Formula & Symmetry & Case & Functional & Remark & Result \\
\hline
Ti2ZnGa3 & Cmmm & -1.5% uniaxial strain along [100], other dimensions held & HISS & - & N(E) within ~0.2 eV of E$_{F}$ 0.268 states/eV per atom \\
CuCr2S4 & C2/m & - & SCAN & not the ground state & N(E) within ~0.2 eV of E$_{F}$ 0.365 states/eV per atom; spin polarization ratio near the Fermi energy -39.50 %; max. atomic spin moment m$_{s}$ 1.438 μB \\
Fe$_{4}$CoNi$_{2}$ & Fmm2 & +3% biaxial strain in the (001) plane & PBEsol & - & N(E) within ~0.2 eV of E$_{F}$ 0.918 states/eV per atom; spin polarization ratio near the Fermi energy -35.84 %; max. atomic spin moment m$_{s}$ 2.679 μB; strain-induced change in total energy 19.47 meV atom⁻¹; average of the two in-plane principal stresses (tension taken as positive) 9.185 GPa \\
Ta2TiMoSi4 & Pmm2 & - & TM & - & N(E) within ~0.2 eV of E$_{F}$ 0.419 states/eV per atom \\